First-principles data

Crystal; Symmetry; Theory; Result
Ag3TeSe2SF; Cm; DFT-r2SCAN; "mean nearest-neighbour (NN) distance of sulfur for a coordination number of 4 2.473 Å; mean nearest-neighbour (NN) distance of selenium for a coordination number of 4 2.610 Å"
MgCd3S2Te2; Cm; DFT-r2SCAN; mean nearest-neighbour (NN) distance of sulfur for a coordination number of 4 2.543 Å
Zn5S3Se2; C2; DFT-PBEsol; mean nearest-neighbour (NN) distance of sulfur for a coordination number of 4 2.326 Å
B8C4Se3S; C2; DFT-HSE06; "mean nearest-neighbour (NN) distance of sulfur for a coordination number of 4 2.006 Å; mean nearest-neighbour (NN) distance of selenium for a coordination number of 4 2.060 Å"
Cd6S5Se; Cm; DFT-r2SCAN; mean nearest-neighbour (NN) distance of sulfur for a coordination number of 4 2.553 Å
Sn2SeSO10; C2; DFT-r2SCAN; "mean nearest-neighbour (NN) distance of sulfur for a coordination number of 4 1.476 Å; mean nearest-neighbour (NN) distance of selenium for a coordination number of 4 1.650 Å"
Ag2Al2S3O; C2; DFT-PBEsol; "mean nearest-neighbour (NN) distance of sulfur for a coordination number of 4 2.362 Å; mean nearest-neighbour (NN) distance of oxygen for a coordination number of 4 2.505 Å"
Pd8Se7S; P1; DFT-r2SCAN; mean nearest-neighbour (NN) distance of sulfur for a coordination number of 4 2.372 Å
Cu2SnTe2S; Cc; DFT-PBEsol; "mean nearest-neighbour (NN) distance of sulfur for a coordination number of 4 2.320 Å; mean nearest-neighbour (NN) distance of tellurium for a coordination number of 4 2.659 Å"
Mg2Cd4S5Te; Cm; DFT-HSE06; mean nearest-neighbour (NN) distance of sulfur for a coordination number of 4 2.540 Å
AgGaSeSO8; Cm; DFT-r2SCAN; mean nearest-neighbour (NN) distance of sulfur for a coordination number of 4 1.479 Å
La2TeS2; Fddd; DFT-HSE06; mean nearest-neighbour (NN) distance of sulfur for a coordination number of 4 2.895 Å
Cd4Te2SSe; Cm; DFT-HSE06; "mean nearest-neighbour (NN) distance of sulfur for a coordination number of 4 2.606 Å; mean nearest-neighbour (NN) distance of tellurium for a coordination number of 4 2.809 Å"
Mg6Cd2Zn4Te9S3; Pm; DFT-PBEsol; "mean nearest-neighbour (NN) distance of sulfur for a coordination number of 4 2.502 Å; mean nearest-neighbour (NN) distance of tellurium for a coordination number of 4 2.724 Å"